Simulation summary

Formula & Space group & Method & Remark & Magnetic moment [μ_B/atom] \\
\hline
monoclinic AlMg$_2$O$_6$P & C2/m & r2SCAN meta-GGA & - & 0.0 \\
LuSeI & Pmmn & vdW-DF3-opt2 & - & 0.0 \\
tetragonal AcBi$_2$IO$_4$ & P4/mmm & r2SCAN+D4 & - & 0.0 \\
hexagonal CoMg$_5$ & P6$_3$/mmc & r2SCAN meta-GGA & - & 0.0 \\
tetragonal Al$_4$CsPt$_4$ & I4/m & r2SCAN meta-GGA & - & 0.0 \\
Pb2OF2 & P42/nmc & r2SCAN meta-GGA & - & 0.0 \\
trigonal Ca$_2$EuNa$_2$ & P$\bar{3}$m1 & r2SCAN meta-GGA & the magnetic order is undecided & 1.6 \\
orthorhombic LaNaO$_6$Ti$_2$ & Cmcm & r2SCAN meta-GGA & - & 0.0 \\